DFT results

rev-vdW-DF2 run on Mg in place of one Rh atom 4.3 Å below the Rh(111) surface finished: z(Mg) − z(top atoms of clean surface) = -4.34 angstrom, Mg offset from the lattice site = 0.00 angstrom, closest magnesium–rhodium contact distance = 2.70 angstrom, Mg Bader charge = 1.52 e, largest host-lattice atomic displacement u_max = 0.05 angstrom
rev-vdW-DF2 run on one Mg atom filling a single Al vacancy 4.9 Å beneath the Al/Sc-terminated (111) facet of Al3Sc finished: z(Mg) − z(top atoms of clean surface) = -4.90 angstrom, Mg offset from the lattice site = 0.03 angstrom, closest magnesium–aluminum contact distance = 2.90 angstrom, closest magnesium–scandium contact distance = 2.94 angstrom, Mg Bader charge = 1.33 e, largest host-lattice atomic displacement u_max = 0.10 angstrom
rev-vdW-DF2 run on Mg in place of one Ni atom 0.5 Å below the Ni/Si-terminated NiSi(111) surface, axes b < a < c (remark: a host atom moved far off its site) finished: z(Mg) − z(top atoms of clean surface) = -0.04 angstrom, Mg offset from the lattice site = 0.66 angstrom, closest magnesium–nickel contact distance = 2.58 angstrom, closest magnesium–silicon contact distance = 2.68 angstrom, Mg Bader charge = 1.44 e, largest host-lattice atomic displacement u_max = 1.27 angstrom
rev-vdW-DF2 run on Mg_W in WSi2(112) (tetragonal, Si-terminated, site depth 5.1 Å) finished: z(Mg) − z(top atoms of clean surface) = -5.07 angstrom, Mg offset from the lattice site = 0.04 angstrom, closest magnesium–silicon contact distance = 2.65 angstrom, closest magnesium–tungsten contact distance = 3.18 angstrom, Mg Bader charge = 1.54 e, largest host-lattice atomic displacement u_max = 0.13 angstrom
rev-vdW-DF2 run on Ru(0001) with one top-layer Ru atom replaced by Mg finished: z(Mg) − z(top atoms of clean surface) = 0.58 angstrom, Mg offset from the lattice site = 0.58 angstrom, closest magnesium–ruthenium contact distance = 2.83 angstrom, Mg Bader charge = 1.40 e, largest host-lattice atomic displacement u_max = 0.06 angstrom
rev-vdW-DF2 run on Mg substituting for one Cu atom at a depth of 5.4 Å in Cu(100) finished: z(Mg) − z(top atoms of clean surface) = -5.32 angstrom, Mg offset from the lattice site = 0.04 angstrom, closest magnesium–copper contact distance = 2.58 angstrom, Mg Bader charge = 1.49 e, largest host-lattice atomic displacement u_max = 0.10 angstrom
rev-vdW-DF2 run on Mg in place of one Co atom 1.9 Å below the ferromagnetic Co(0001) surface finished: z(Mg) − z(top atoms of clean surface) = -1.93 angstrom, Mg offset from the lattice site = 0.01 angstrom, closest magnesium–cobalt contact distance = 2.52 angstrom, Mg Bader charge = 1.48 e, change in the slab's magnetic moment = -2.6 μB, largest host-lattice atomic displacement u_max = 0.13 angstrom
rev-vdW-DF2 run on substitutional Mg on one Si site 4.1 Å below the Si-terminated NbSi2(10-12) surface finished: z(Mg) − z(top atoms of clean surface) = -4.07 angstrom, Mg offset from the lattice site = 0.08 angstrom, closest magnesium–silicon contact distance = 2.61 angstrom, closest magnesium–niobium contact distance = 2.76 angstrom, Mg Bader charge = 1.45 e, largest host-lattice atomic displacement u_max = 0.24 angstrom